DFT results

compound  symmetry  case  method  remark  result
(010)-oriented ZnTiZr$_{4}$ surface  Cmmm  12.9 Å thick film  r2SCAN meta-GGA  -  average DOS within approximately ±0.2 eV of the Fermi level 1.536 states/eV per atom
AgRhSr$_{4}$  -  (010) slab, thickness ≈ 14 Å, indices referred to the ordered cell, La substituted for the outermost Sr  WC  -  average DOS within approximately ±0.2 eV of the Fermi level 0.857 states/eV per atom
SrAu₂ZnSn  I4̄m2, tetragonal  (100) slab, slab thickness = 8.8 Å  DFT-LDA  -  average DOS within approximately ±0.2 eV of the Fermi level 0.436 states/eV per atom
Pd3In  P63/mmc  (0001) surface, 6.8 Å film  GGA-PBEsol  doubtful  average DOS within approximately ±0.2 eV of the Fermi level 0.882 states/eV per atom
(100)-oriented Ga$_{3}$La surface  C2/m  10.9 Å thick film  r²SCAN+SOC  -  average DOS within approximately ±0.2 eV of the Fermi level 0.337 states/eV per atom
NiIr$_{4}$W$_{5}$  P4/mmm  -  r2SCAN meta-GGA  -  average DOS within approximately ±0.2 eV of the Fermi level 0.519 states/eV per atom
(11$\bar{2}$0)-oriented Zr$_{2}$S surface  P$\bar{3}$m1  7.0 Å thick film  r2SCAN meta-GGA  -  average DOS within approximately ±0.2 eV of the Fermi level 0.911 states/eV per atom
Bi$_{2}$Fe  I4/mcm  -  HSE12  -  average DOS within approximately ±0.2 eV of the Fermi level 0.368 states/eV per atom; spin polarization near the Fermi level 1.10 %; largest on-site spin moment 3.172 Bohr magnetons
Mn2Fe2Co3  Imm2  (100) surface, 3.6 Å film  GGA-PBEsol  doubtful  average DOS within approximately ±0.2 eV of the Fermi level 1.208 states/eV per atom; spin polarization near the Fermi level -34.52 %; largest on-site spin moment 3.584 Bohr magnetons
InPtY$_{2}$  P4/mmm  -  HSE06 hybrid DFT  -  average DOS within approximately ±0.2 eV of the Fermi level 0.437 states/eV per atom; average Fermi velocity 6.479 10⁵ m/s
(110)-oriented Co$_{2}$RuGeSi$_{2}$ surface  P4mm  8.1 Å thick film  r2SCAN meta-GGA  -  average DOS within approximately ±0.2 eV of the Fermi level 0.393 states/eV per atom; spin polarization near the Fermi level 0.25 %; largest on-site spin moment 0.908 Bohr magnetons
(110)-oriented Mn$_{4}$WNb$_{5}$ surface  P4/mmm  4.3 Å thick film  r²SCAN+rVV10  -  average DOS within approximately ±0.2 eV of the Fermi level 1.155 states/eV per atom
LaNiAs2  P4/nmm  (100) surface, 5.9 Å film  GGA-PBEsol  -  average DOS within approximately ±0.2 eV of the Fermi level 0.812 states/eV per atom
(100)-oriented MoTaO$_{4}$ surface  Cmmm  6.9 Å thick film  BEEF-vdW  -  average DOS within approximately ±0.2 eV of the Fermi level 0.679 states/eV per atom
(110)-oriented GaCuGe surface  F$\bar{4}$3m  10.2 Å thick film  HSE06 hybrid DFT  -  average DOS within approximately ±0.2 eV of the Fermi level 0.340 states/eV per atom
(100)-oriented GaIn$_{3}$As$_{2}$Sb$_{2}$ surface  C2/m  20.1 Å thick film  GGA-PBEsol  -  average DOS within approximately ±0.2 eV of the Fermi level 0.527 states/eV per atom
(110)-oriented MnWTa$_{2}$ surface  Fm$\bar{3}$m  6.6 Å thick film  DFT-LDA  -  average DOS within approximately ±0.2 eV of the Fermi level 1.113 states/eV per atom; spin polarization near the Fermi level -2.26 %; largest on-site spin moment 1.784 Bohr magnetons
(001)-oriented NiPd$_{2}$ surface  I4/mmm  16.3 Å thick film  r2SCAN meta-GGA  -  average DOS within approximately ±0.2 eV of the Fermi level 0.996 states/eV per atom; spin polarization near the Fermi level -70.45 %; largest on-site spin moment 1.042 Bohr magnetons
(100)-oriented Cu$_{7}$Au$_{3}$ surface  C2/m  13.3 Å thick film  HSEsol  doubtful  average DOS within approximately ±0.2 eV of the Fermi level 0.196 states/eV per atom
Ru4Ir4Co  -  (100) film, about 8 Å thick (on the ordered crystal's own axes), with Pt for the outermost Ir  GGA-PBEsol  -  average DOS within approximately ±0.2 eV of the Fermi level 1.171 states/eV per atom; spin polarization near the Fermi level -9.60 %; largest on-site spin moment 1.282 Bohr magnetons
RhNb$_{8}$  I4/mmm  -  r²SCAN+rVV10  -  average DOS within approximately ±0.2 eV of the Fermi level 0.831 states/eV per atom
RhRuTi$_{2}$  Fm$\bar{3}$m  -  WC  -  average DOS within approximately ±0.2 eV of the Fermi level 0.946 states/eV per atom; average Fermi velocity 3.189 10⁵ m/s
RuCo4Ni3  Pmm2  (110) surface, 8.1 Å film  GGA-PBEsol  -  average DOS within approximately ±0.2 eV of the Fermi level 1.469 states/eV per atom; spin polarization near the Fermi level -41.57 %; largest on-site spin moment 1.833 Bohr magnetons
(010)-oriented Sc$_{5}$YS$_{6}$ surface  C2/m  16.5 Å thick film  AM05  -  average DOS within approximately ±0.2 eV of the Fermi level 0.458 states/eV per atom
Rh$_{2}$LaP$_{2}$  P4/nmm  -  rVV10  -  average DOS within approximately ±0.2 eV of the Fermi level 0.596 states/eV per atom
NiSi  -  (001) slab, thickness ≈ 11 Å, Hf substituted for the outermost Ni  DFT-LDA  -  average DOS within approximately ±0.2 eV of the Fermi level 0.389 states/eV per atom
MoTa$_{8}$  I4/mmm  -  SG4  -  average DOS within approximately ±0.2 eV of the Fermi level 1.202 states/eV per atom
(100)-oriented Zr$_{2}$Y$_{3}$CaN$_{6}$ surface  C2/m  14.2 Å thick film  r²SCAN+rVV10+SOC  -  average DOS within approximately ±0.2 eV of the Fermi level 0.118 states/eV per atom
(110)-oriented Cu$_{2}$AgMg$_{3}$ surface  P4/mmm  8.8 Å thick film  HSE06 hybrid DFT  doubtful  average DOS within approximately ±0.2 eV of the Fermi level 0.335 states/eV per atom
(101)-oriented Al$_{3}$ZnRu$_{2}$ surface  P4/mmm  11.7 Å thick film  r²SCAN-L  -  average DOS within approximately ±0.2 eV of the Fermi level 0.313 states/eV per atom
(110)-oriented Pd$_{5}$ZrSc$_{4}$ surface  P4/mmm  6.8 Å thick film  HSE06 hybrid DFT  -  average DOS within approximately ±0.2 eV of the Fermi level 0.514 states/eV per atom
MnCo3  I4/mmm  (100) surface, 5.2 Å film  r2SCAN meta-GGA  -  average DOS within approximately ±0.2 eV of the Fermi level 0.760 states/eV per atom; spin polarization near the Fermi level -57.45 %; largest on-site spin moment 3.860 Bohr magnetons